Computed values

cubic Ir (111) with a triclinic HfZrO₄ (110) overlayer
functional: r2SCAN+rVV10
remark: this method missed its lab check
static permittivity of the film's bulk crystal along the normal: 20.2
electronic permittivity of the film's bulk crystal along the normal: 4.84

body-centered cubic Ta (110) with an orthorhombic SrHfO₃ (001) overlayer
functional: r2SCAN+rVV10
remark: this method missed its lab check
static permittivity of the film's bulk crystal along the normal: 25.9
electronic permittivity of the film's bulk crystal along the normal: 4.13

cubic CoSi₂ (110) with a polar orthorhombic ZrO₂ (110) overlayer
functional: r2SCAN+rVV10
remark: this method missed its lab check
static permittivity of the film's bulk crystal along the normal: 24.4
electronic permittivity of the film's bulk crystal along the normal: 5.11

body-centered cubic W (100) with a monoclinic Ta₂O₅ (111) overlayer
functional: r2SCAN+rVV10
remark: this method missed its lab check
static permittivity of the film's bulk crystal along the normal: 26.0
electronic permittivity of the film's bulk crystal along the normal: 5.01

Ia-3 La2O3(110) on Im-3m W(110)
functional: r2SCAN+rVV10
remark: this method missed its lab check
static permittivity of the film's bulk crystal along the normal: 16.6
electronic permittivity of the film's bulk crystal along the normal: 4.03

fcc Ni (110) with an orthorhombic Si₂CN₄ (100) overlayer
functional: r2SCAN+rVV10
remark: this method missed its lab check
static permittivity of the film's bulk crystal along the normal: 5.17
electronic permittivity of the film's bulk crystal along the normal: 2.85

cubic FeCo (110) with a cubic ZnGa₂O₄ (110) overlayer
functional: r2SCAN+rVV10
remark: this method missed its lab check
static permittivity of the film's bulk crystal along the normal: 10.5
electronic permittivity of the film's bulk crystal along the normal: 3.87

1L-MoS₂ with a t-ZrO₂ (101) overlayer
functional: r2SCAN+rVV10
remark: this method missed its lab check
static permittivity of the film's bulk crystal along the normal: 49.9
electronic permittivity of the film's bulk crystal along the normal: 5.11

face-centered cubic Pd (100) with a rhombohedral LaAlO₃ (011̄2) overlayer
functional: r2SCAN+rVV10
remark: this method missed its lab check
static permittivity of the film's bulk crystal along the normal: 25.7
electronic permittivity of the film's bulk crystal along the normal: 4.44

Pm-3m BaZrO3(110) on Fm-3m Cu(110)
functional: r2SCAN+rVV10
remark: this method missed its lab check
static permittivity of the film's bulk crystal along the normal: 50.1
electronic permittivity of the film's bulk crystal along the normal: 4.51

face-centered cubic Au (111) with a monoclinic ScAl₃N₄ (010) overlayer
functional: r2SCAN+rVV10
remark: this method missed its lab check
static permittivity of the film's bulk crystal along the normal: 9.08
electronic permittivity of the film's bulk crystal along the normal: 4.82

face-centered cubic Rh (100) with a tetragonal LaOCl (001) overlayer
functional: r2SCAN+rVV10
remark: this method missed its lab check
static permittivity of the film's bulk crystal along the normal: 10.5
electronic permittivity of the film's bulk crystal along the normal: 3.95

cubic TiN (100) with an α-CaF₂ (110) overlayer
functional: r2SCAN+rVV10
remark: this method missed its lab check
static permittivity of the film's bulk crystal along the normal: 7.05
electronic permittivity of the film's bulk crystal along the normal: 2.20

body-centered cubic Nb (100) with a tetragonal TeO₂ (101) overlayer
functional: r2SCAN+rVV10
remark: this method missed its lab check
static permittivity of the film's bulk crystal along the normal: 21.9
electronic permittivity of the film's bulk crystal along the normal: 5.22

Fm-3m BaF2(110) on Im-3m Fe(110)
functional: r2SCAN+rVV10
remark: this method missed its lab check
static permittivity of the film's bulk crystal along the normal: 7.33
electronic permittivity of the film's bulk crystal along the normal: 2.30

body-centered cubic Mo (110) with an orthorhombic CaZrO₃ (100) overlayer
functional: r2SCAN+rVV10
remark: this method missed its lab check
static permittivity of the film's bulk crystal along the normal: 28.4
electronic permittivity of the film's bulk crystal along the normal: 4.32

1L-SnS₂ with a cubic ZrO₂ (111) overlayer
functional: r2SCAN+rVV10
remark: this method missed its lab check
static permittivity of the film's bulk crystal along the normal: 37.8
electronic permittivity of the film's bulk crystal along the normal: 5.33

cubic TaC (100) with a trigonal Mg(OH)₂ (0001) overlayer
functional: r2SCAN+rVV10
remark: this method missed its lab check
static permittivity of the film's bulk crystal along the normal: 4.10
electronic permittivity of the film's bulk crystal along the normal: 2.56

cubic NiAl (111) with an orthorhombic YF₃ (101) overlayer
functional: r2SCAN+rVV10
remark: this method missed its lab check
static permittivity of the film's bulk crystal along the normal: 11.8
electronic permittivity of the film's bulk crystal along the normal: 2.56

cubic TiC (100) with a cubic BaF₂ (111) overlayer
functional: r2SCAN+rVV10
remark: this method missed its lab check
static permittivity of the film's bulk crystal along the normal: 7.33
electronic permittivity of the film's bulk crystal along the normal: 2.30

Fm-3m SrF2(111) on monolayer ZrS2
functional: r2SCAN+rVV10
remark: this method missed its lab check
static permittivity of the film's bulk crystal along the normal: 6.49
electronic permittivity of the film's bulk crystal along the normal: 2.18

P21 HfZrO4(001) on Im-3m Ta(100)
functional: r2SCAN+rVV10
remark: this method missed its lab check
static permittivity of the film's bulk crystal along the normal: 19.9
electronic permittivity of the film's bulk crystal along the normal: 4.82

Pbam PbZrO3(001), distorted by relaxation, on Pm-3m FeCo(110)
functional: r2SCAN+rVV10
remark: this method missed its lab check
static permittivity of the film's bulk crystal along the normal: 89.1
electronic permittivity of the film's bulk crystal along the normal: 5.72

body-centered cubic Mo (110) with a monoclinic HfO₂ (101̄) overlayer
functional: r2SCAN+rVV10
remark: this method missed its lab check
static permittivity of the film's bulk crystal along the normal: 16.1
electronic permittivity of the film's bulk crystal along the normal: 4.43